Simulation summary

| compound | system | method | remark | generalised configuration coordinate offset ΔQ between the +4 and +3 charge states [amu^½ Å] | largest single-atom relaxation between charge states +4 and +3 [Å] |
|---|---|---|---|---|---|
| monoclinic hafnia | As_O, O site type: 4 × Hf at mean 2.20 Å, spin polarization 1 μB at q = +4 and 0 μB at q = +3 | DD-r2SCAN | it has rearranged away from the named sites; one charge is never the lowest (negative U); an unsure charge correction | 2.51 | 0.10 |